With r²SCAN+rVV10, we obtain for Cs4Tl3AgBr8 in R-3m, #166 a mean Bader charge (Cs) of 0.83 e, a mean Bader charge (Tl) of 0.66 e, a mean Bader charge (Ag) of 0.56 e and a mean Bader charge (Br) of -0.73 e.